## tetragonal BaAu2Sn2 (#129)
r²SCAN results
intraband plasma frequency: 4.89 eV
vF,rms: 7.74 ×10⁵ m/s
λ × ρ0: 16.5 ×10⁻¹⁶ Ω m²
ħω_p,min: 3.54 eV
max. plasma freq.: 5.44 eV
best-axis ρλ: 13.2 ×10⁻¹⁶ Ω m²

## rhombohedral Li3Pu3VS8 (#166)
r²SCAN results
intraband plasma frequency: 0.31 eV
vF,rms: 0.43 ×10⁵ m/s
λ × ρ0: 277 ×10⁻¹⁶ Ω m²
ħω_p,min: 0.09 eV
max. plasma freq.: 0.38 eV
best-axis ρλ: 198 ×10⁻¹⁶ Ω m²

## triclinic WNi5Ir4 (#2)
r²SCAN results
intraband plasma frequency: 3.78 eV
vF,rms: 2.71 ×10⁵ m/s
λ × ρ0: 10.3 ×10⁻¹⁶ Ω m²
ħω_p,min: 3.06 eV
max. plasma freq.: 4.50 eV
best-axis ρλ: 7.83 ×10⁻¹⁶ Ω m²

## hexagonal Zr3NiRhPdAl3 (#174)
r²SCAN results
intraband plasma frequency: 2.96 eV
vF,rms: 4.02 ×10⁵ m/s
λ × ρ0: 26.0 ×10⁻¹⁶ Ω m²
ħω_p,min: 1.18 eV
max. plasma freq.: 4.84 eV
best-axis ρλ: 10.3 ×10⁻¹⁶ Ω m²

## orthorhombic CrFe3 (#71)
r²SCAN results
intraband plasma frequency: 4.24 eV
vF,rms: 3.36 ×10⁵ m/s
λ × ρ0: 10.0 ×10⁻¹⁶ Ω m²
ħω_p,min: 3.72 eV
max. plasma freq.: 4.63 eV
best-axis ρλ: 8.25 ×10⁻¹⁶ Ω m²

## Ni2Ge (P-1)
r²SCAN results
intraband plasma frequency: 4.24 eV
vF,rms: 4.62 ×10⁵ m/s
λ × ρ0: 13.4 ×10⁻¹⁶ Ω m²
ħω_p,min: 3.20 eV
max. plasma freq.: 4.98 eV
best-axis ρλ: 10.3 ×10⁻¹⁶ Ω m²

## orthorhombic Pt2B (#62)
r²SCAN results
intraband plasma frequency: 5.57 eV
vF,rms: 7.22 ×10⁵ m/s
λ × ρ0: 12.1 ×10⁻¹⁶ Ω m²
ħω_p,min: 4.82 eV
max. plasma freq.: 6.23 eV
best-axis ρλ: 9.88 ×10⁻¹⁶ Ω m²

## monoclinic TiCr (#11)
r²SCAN results
intraband plasma frequency: 2.55 eV
vF,rms: 2.40 ×10⁵ m/s
λ × ρ0: 19.7 ×10⁻¹⁶ Ω m²
ħω_p,min: 2.06 eV
max. plasma freq.: 2.82 eV
best-axis ρλ: 15.5 ×10⁻¹⁶ Ω m²

## rhombohedral Ba5La3S8 (#166)
r2SCAN+rVV10 results
intraband plasma frequency: 3.65 eV
vF,rms: 6.77 ×10⁵ m/s
λ × ρ0: 25.7 ×10⁻¹⁶ Ω m²
ħω_p,min: 3.63 eV
max. plasma freq.: 3.67 eV
best-axis ρλ: 25.4 ×10⁻¹⁶ Ω m²

## orthorhombic MgVB3 (#63)
r²SCAN results
intraband plasma frequency: 3.04 eV
vF,rms: 4.72 ×10⁵ m/s
λ × ρ0: 25.8 ×10⁻¹⁶ Ω m²
ħω_p,min: 1.75 eV
max. plasma freq.: 3.87 eV
best-axis ρλ: 15.6 ×10⁻¹⁶ Ω m²

## tetragonal K2Ga2Sn (#139)
r²SCAN results
intraband plasma frequency: 1.80 eV
vF,rms: 4.13 ×10⁵ m/s
λ × ρ0: 67.0 ×10⁻¹⁶ Ω m²
ħω_p,min: 1.41 eV
max. plasma freq.: 2.39 eV
best-axis ρλ: 43.7 ×10⁻¹⁶ Ω m²

## tetragonal Zr2Cu3 (#129)
r²SCAN results
intraband plasma frequency: 3.34 eV
vF,rms: 4.57 ×10⁵ m/s
λ × ρ0: 21.3 ×10⁻¹⁶ Ω m²
ħω_p,min: 2.17 eV
max. plasma freq.: 3.79 eV
best-axis ρλ: 16.9 ×10⁻¹⁶ Ω m²